Calculated properties

With DFT (r2SCAN), we obtain for a Ga atom (neighbours O at 1.83, 1.84 and 1.87 Å; H at 1.65 Å; nearest metal Zn at 3.10 Å; 1.65 Å from the defect) at an O vacancy holding one H (charge +1; as H on metal; the missing O was bonded to 1 Ga and 2 Zn; nearest metals Ga at 1.9 Å, Zn at 2.1 Å, Zn at 2.2 Å, Zn at 3.0 Å and Ga at 3.0 Å) in low-density amorphous InGaZnO4 (5.24 g/cm³) (remark: such values missed their lab check; a learned potential made the glass; includes a lasting rearrangement of the glass) a ⁷¹Ga quadrupole coupling C_Q (eQV_zz/h) of -14.4 MHz and an EFG asymmetry parameter η of 0.46.